Simulation summary

Compound, Space group, Case, Functional, Remark, Result, expt.
TaNbC2, "R-3m, rhombohedral", at 3 GPa, DFT-PBEsol, -, lowest optical phonon at the zone centre (negative if imaginary) 112.7 cm⁻¹, -
Li7VO6, "R3, rhombohedral", -, PET-OMat-S (machine-learned potential), -, lowest optical phonon at the zone centre (negative if imaginary) 174.2 cm⁻¹, -
ScAlN2, P4/mmm, -, DFT-PBE, doubtful, lowest optical phonon at the zone centre (negative if imaginary) 137.3 cm⁻¹; mean electronic relative permittivity 9.293, -
InGa2Al3Sb6, "Cm, monoclinic", -, PET-MAD-S 1.6 (machine-learned potential), -, lowest optical phonon at the zone centre (negative if imaginary) 40.09 cm⁻¹, -
InGaN2, "P3m1, trigonal", +1% biaxial strain in the (10-10) plane, DFT-PBE, -, lowest optical phonon at the zone centre (negative if imaginary) 104.7 cm⁻¹, -
Y2InAlN4, P3m1, -, PET-OMat-S (machine-learned potential), -, lowest optical phonon at the zone centre (negative if imaginary) 56.12 cm⁻¹, -
Sr2NbSnO6, "C2/m, monoclinic", -, SevenNet-l3i5 (machine-learned potential), -, lowest optical phonon at the zone centre (negative if imaginary) 75.74 cm⁻¹, -
wurtzite cadmium(II) telluride, -, -, PET-MAD-S 1.6 (machine-learned potential), -, lowest optical phonon at the zone centre (negative if imaginary) 29.81 cm⁻¹, -
ScAlS2Se, P2/m, -, DFT-PBEsol, -, lowest optical phonon at the zone centre (negative if imaginary) 66.09 cm⁻¹, -
Ag6GaBi, "Pmm2, orthorhombic", -, SevenNet-0 (machine-learned potential), -, lowest optical phonon at the zone centre (negative if imaginary) 19.33 cm⁻¹, -
orthorhombic indium(II) sulfide, "Pnnm, orthorhombic", -, WC, -, lowest optical phonon at the zone centre (negative if imaginary) 37.64 cm⁻¹, -
Mg2AsI, "R3m, rhombohedral", at 2 GPa, DFT-PBE, -, lowest optical phonon at the zone centre (negative if imaginary) 40.65 cm⁻¹, -
Zn4TeSe3, "P-43m, cubic", -, PET-OMat-S (machine-learned potential), -, lowest optical phonon at the zone centre (negative if imaginary) 63.49 cm⁻¹, -
NiCuAl2, "P4/mmm, tetragonal", -, DFT-PBEsol, -, lowest optical phonon at the zone centre (negative if imaginary) 89.29 cm⁻¹, -
Ca6SnSiN2, "Fm-3m, cubic", -, MACE-MPA-0 (machine-learned potential), -, lowest optical phonon at the zone centre (negative if imaginary) -25.58 cm⁻¹, -
B4PN3, "P-43m, cubic", -, PET-OMat-S (machine-learned potential), -, lowest optical phonon at the zone centre (negative if imaginary) 462.4 cm⁻¹, -
ZrTiO4 (zirconium titanate), "P21212, orthorhombic", -0.5% biaxial strain in the (010) plane, DFT-PBE, -, lowest optical phonon at the zone centre (negative if imaginary) 86.17 cm⁻¹; mean electronic relative permittivity 6.242; long-wavelength refractive index (mean over directions) 2.498, "ZrTiO4 (Pbcn): refractive index 2.2 (film, at 500 nm)"
Be5S4Se, I-4m2, -, DFT (LDA), doubtful, lowest optical phonon at the zone centre (negative if imaginary) 118.6 cm⁻¹, -
CsO (caesium peroxide), "Immm, orthorhombic", -, DFT-r2SCAN, -, lowest optical phonon at the zone centre (negative if imaginary) 69.71 cm⁻¹, -
Nb4CN3, "Cmmm, orthorhombic", -, MACE-MPA-0 (machine-learned potential), -, lowest optical phonon at the zone centre (negative if imaginary) -60.09 cm⁻¹, -
Cd4SSe2Te, "P3m1, trigonal", -, DFT-PBEsol, -, lowest optical phonon at the zone centre (negative if imaginary) 18.66 cm⁻¹, -
HfSnN2F2, "P-4m2, tetragonal", -, SevenNet-l3i5 (machine-learned potential), -, lowest optical phonon at the zone centre (negative if imaginary) 84.06 cm⁻¹, -
CaCu2P2, "I4/mmm, tetragonal", on the lattice of CaPd2P2, DFT-r2SCAN, -, lowest optical phonon at the zone centre (negative if imaginary) -79.95 cm⁻¹, -
K2PtC2, "P-3m1, trigonal", +3% uniaxial strain along [11-20], DFT-PBE, -, lowest optical phonon at the zone centre (negative if imaginary) 50.20 cm⁻¹, -